A P atom occupying an O lattice site (2-fold site) in NaCdVO$_4$ (space group Cmcm, #63) (substituted fraction x = 1/16) was studied in r2SCAN+rVV10 (remark: doubtful: it includes the strain energy of another functional's geometry), where its substitution energy equals 5.47 eV.